Calculated properties

rev-vdW-DF2 run on Ga2SeS in R3m, -1% biaxial strain in the (0001) plane finished: hole conductivity effective mass (directional harmonic mean) = 0.321 m₀, E_strain = 2.024 meV atom⁻¹, avg. in-plane stress (+ = tension) = -1.232 GPa
GGA-PBEsol run on O6Sr3W in Fm-3m, No. 225, at 3 GPa (remark: doubtful) finished: hole conductivity effective mass (directional harmonic mean) = 1.672 m₀
HLE16 run on Lu6O12Te in R-3, No. 148 finished: hole conductivity effective mass (directional harmonic mean) = 2.581 m₀
LDA run on CSe2 in P42/mnm, No. 136, at 1.5 GPa (remark: doubtful) finished: hole conductivity effective mass (directional harmonic mean) = 0.580 m₀
TASK run on C10H12N2O4 in P-1 (remark: doubtful) finished: hole conductivity effective mass (directional harmonic mean) = 2.094 m₀
rVV10 run on C2H6N4Se2 in P21/c, at 1.5 GPa finished: hole conductivity effective mass (directional harmonic mean) = 1.219 m₀
r2SCAN+D3(BJ) run on Cl in Cmce, No. 64, +2.25% uniaxial strain along [100], other dimensions held finished: hole conductivity effective mass (directional harmonic mean) = 3.695 m₀
MS2 run on Hg2SnSiP4 in I-4 finished: hole conductivity effective mass (directional harmonic mean) = 0.208 m₀
GGA-PBEsol run on AlAs5B2Ga2 in P1, No. 1 (remark: doubtful: the gap is so narrow that the bands may be inverted) finished: hole conductivity effective mass (directional harmonic mean) = 0.339 m₀
rev-vdW-DF2 run on O3Se in P-421c, No. 114, at 2 GPa (remark: doubtful) finished: hole conductivity effective mass (directional harmonic mean) = 6.495 m₀
r²SCAN run on In4SnS4 in Pa-3 finished: hole conductivity effective mass (directional harmonic mean) = 0.542 m₀
HLE17 run on Cl7IMo2O2 in P1, No. 1, at 1 GPa (remark: doubtful) finished: hole conductivity effective mass (directional harmonic mean) = 2.855 m₀
r²SCAN run on O6Pb2SnZr in Pm, No. 6 finished: hole conductivity effective mass (directional harmonic mean) = 0.916 m₀
LDA run on Na2NbO4Tl in I-42m, No. 121, +2% biaxial strain in the (110) plane finished: hole conductivity effective mass (directional harmonic mean) = 2.097 m₀, E_strain = 1.822 meV atom⁻¹, avg. in-plane stress (+ = tension) = 0.931 GPa
mTASK run on C10H4Cl2N2S in P-1, No. 2 finished: hole conductivity effective mass (directional harmonic mean) = 2.559 m₀
r²SCAN run on AlF6NiTl in P312, No. 149, +1.2% biaxial strain in the (0001) plane (remark: doubtful) finished: hole conductivity effective mass (directional harmonic mean) = 8.817 m₀
LDA run on C16H12N2O8PtS4 in P-1, at 4 GPa (remark: doubtful) finished: hole conductivity effective mass (directional harmonic mean) = 6.982 m₀
GGA-PBEsol run on BiNbO4 in Cmc21, -0.75% biaxial strain in the (001) plane finished: hole conductivity effective mass (directional harmonic mean) = 1.499 m₀, E_strain = 1.349 meV atom⁻¹, avg. in-plane stress (+ = tension) = -1.793 GPa
GGA-PBEsol run on BaAl2ZrO6 in I-42m finished: hole conductivity effective mass (directional harmonic mean) = 0.984 m₀
HLE17 run on CdN2Si in I-42d, No. 122 finished: hole conductivity effective mass (directional harmonic mean) = 1.222 m₀
HSE run on LiZrRhSn in F-43m (remark: doubtful) finished: hole conductivity effective mass (directional harmonic mean) = 0.624 m₀
GGA-PBEsol run on Rb4In4As3P in P1, on the lattice of K4In4As3P finished: hole conductivity effective mass (directional harmonic mean) = 1.077 m₀
mTASK run on AlIrMgZr in F-43m, No. 216 finished: hole conductivity effective mass (directional harmonic mean) = 0.591 m₀
LDA (VWN) run on Pb2Se3Sr in Immm, No. 71 (remark: doubtful) finished: hole conductivity effective mass (directional harmonic mean) = 0.247 m₀